First-principles data

aluminum (110) (clean starting surface, added oxygen coverage 2.2 nm⁻²), recoil ejection of O from the surface, kick along the outward normal to the O atom, which has 3 O-Al bonds to the surface and is outermost, 0.90 nm² cell at 0 K, one trajectory after a recoil of 9.691 eV; r2SCAN molecular dynamics; outward z-displacement of O at time 56.26 fs: 3.54 Å; outward z-displacement of O at time 69.23 fs: 4.02 Å
Si<sub>0.5</sub>Ge<sub>0.5</sub>(100)-(2 × 1) with singly H-capped dimer atoms and 6.5 × 10¹⁴ cm⁻² of added O, recoil ejection of O from the surface, kick along the outward normal to the O atom, which has 1 O-Ge and 1 O-Si bonds to the surface and lies 1.23 Å below the highest atom, 1.22 nm² cell at 0 K, one trajectory after a recoil of 11.4 eV; r2SCAN molecular dynamics; outward z-displacement of O at time 66.72 fs: 3.53 Å; outward z-displacement of O at time 98.32 fs: 4.02 Å